PBEsol ΔSCF on r2SCAN+rVV10 geometries run on zinc-blende ZnS(110) with mixed molecular and dissociated H2S, one per top Zn, one third as SH and H, surface S atom (bonded to H and Zn, and to O of the adsorbate; donating an H bond to S; 0.2 Å below the adsorbate-free surface's top heavy atom) beside reacted atomic O (turned into OH (with H from the slab, on S)), surface coverage 0.82 nm⁻² (remark: its lab check passed, but had no case like this; the surface is metastable, as it has a lower form; other products may be lower; less sure, as electrons probably drifted into a level that the hole pulls down) finished: core-level S 2p3/2 binding energy (from the vacuum level of the adsorbate-free surface, calibrated to one measured line) = 169.32 eV, core-level S 2p3/2 binding-energy shift (relative to the substrate's own line) = 2.85 eV
PBEsol ΔSCF on r2SCAN+rVV10 geometries run on bixbyite Y2O3 exposing an adsorbate-free (111) plane, S atom (in C2H5S; bonded to C, and to 3 Y of the surface) of reacted EtSH (split into C2H5S (on Y) and H (on O)), surface coverage 0.52 nm⁻² (remark: its lab check passed, but had no case like this; other products may be lower) finished: core-level S 2p3/2 binding energy (from the vacuum level of the adsorbate-free surface, calibrated to one measured line) = 166.42 eV